[r2SCAN + spin-orbit coupling] Mo2O9Zn3 [P2_1/m], holes: highest power factor over relaxation time (300 K) = 7.1 ×10¹⁰ W/(m K² s), highest power factor over relaxation time (600 K) = 12 ×10¹⁰ W/(m K² s), highest power factor over relaxation time (900 K) = 15 ×10¹⁰ W/(m K² s)
[r2SCAN + spin-orbit coupling] AgLuSi [P-62m] (remark: The undoped crystal's own electrons and holes change the coefficient by 10 μV/K or more up to 10²¹ per cm³ at 300 K, up to 10²¹ at 600 K and up to 10²¹ at 900 K, and the second set's often at heavier doping and lower temperature too. Those values, of which some even have their sign reversed, hang on the overlap, and on giving electrons and holes the same relaxation time. r2SCAN can close a real gap. HSE06 gives these bands no gap): undoped Seebeck coefficient (300 K) = -12 μV/K, undoped Seebeck coefficient (600 K) = -11 μV/K, undoped Seebeck coefficient (900 K) = -3 μV/K
[r2SCAN + spin-orbit coupling] GaAl7N8 [Cm], holes: Seebeck coefficient at 300 K (doping 1e+18 per cm³) = 551 μV/K, Seebeck coefficient at 300 K (doping 1e+19 per cm³) = 354 μV/K, Seebeck coefficient at 300 K (doping 1e+20 per cm³) = 170 μV/K, Seebeck coefficient at 300 K (doping 1e+21 per cm³) = 77 μV/K
[r2SCAN] Cu2HgSiTeS3 [Cm]: elastic constant (C44) = 35.2 GPa, elastic constant (C55) = 35.5 GPa, elastic constant (C66) = 17.9 GPa, elastic constant (C15) = -1.1 GPa, elastic constant (C25) = -2.2 GPa, elastic constant (C35) = 0.5 GPa
[r2SCAN] Ti3Pd5 [P4/mmm]: highest mode slope = 2.6 cm-1/GPa, highest mode Gruneisen parameter = 1.72, least Gruneisen parameter of modes from 50 cm-1 = 1.72, bulk modulus = 176 GPa
[r2SCAN] AlGd3O6 [Cmc2_1]: highest phonon frequency = 775 cm-1, highest longitudinal phonon frequency at gamma = 775 cm-1, mean phonon frequency = 341 cm-1, Debye temperature of the mean phonon frequency = 655 K, widest phonon gap = 59 cm-1, zero point energy = 63.5 meV/atom
[r2SCAN and r2SCAN+rVV10] AsCaNSr2 [P4/mmm]: static dielectric constant = 56.2
[r2SCAN+rVV10 and r2SCAN] AgGa4InTe8 [C2] (remark: signs depend on the cell's orientation): piezoelectric strain coefficient (d34) = -2.0 pC/N, piezoelectric strain coefficient (d36) = 0.3 pC/N
[r2SCAN + spin-orbit coupling] LiRhO2 [Fd-3m], holes (remark: The undoped crystal's own electrons and holes change the coefficient by 10 μV/K or more up to 10¹⁸ per cm³ at 900 K, and the second set's often at heavier doping and lower temperature too. Those values hang on the gap, and on giving electrons and holes the same relaxation time. r2SCAN usually makes a gap too narrow. HSE06 gives these bands a gap of 3.38 eV; The holes are so heavy that they may hop rather than move in bands, which the calculation assumes): highest power factor over relaxation time (300 K) = 13 ×10¹⁰ W/(m K² s), highest power factor over relaxation time (600 K) = 14 ×10¹⁰ W/(m K² s), highest power factor over relaxation time (900 K) = 13 ×10¹⁰ W/(m K² s)
[r2SCAN] NaCdAlF6 [Pnma]: rms displacement at 298 K (Al, a) = 0.087 Å, rms displacement at 298 K (Al, b) = 0.072 Å, rms displacement at 298 K (Al, c) = 0.091 Å, rms displacement at 298 K (F, a) = 0.117 Å, rms displacement at 298 K (F, b) = 0.117 Å, rms displacement at 298 K (F, c) = 0.119 Å
[r2SCAN + spin-orbit coupling] Ag2TiO3 [C2/c] (remark: The holes are so heavy that they may hop rather than move in bands, which the calculation assumes): undoped Seebeck coefficient with scattering by density of states (900 K) = -924 μV/K
[r2SCAN] Ba2O2SeTeZn2 [P3m1]: rms displacement along one axis at 298 K (Ba) = 0.101 Å, rms displacement along one axis at 298 K (Zn) = 0.114 Å, rms displacement along one axis at 298 K (O) = 0.107 Å, rms displacement along one axis at 298 K (Te) = 0.101 Å, rms displacement along one axis at 298 K (Se) = 0.098 Å